Computed values

When zinc-blende AlAs (+1.6% uniaxial strain along [001]) is calculated with GGA-PBEsol, the energy difference ΔE with respect to the unstrained lattice is 1.309 meV/atom and the σ (uniaxial, tension positive) is 1.185 GPa.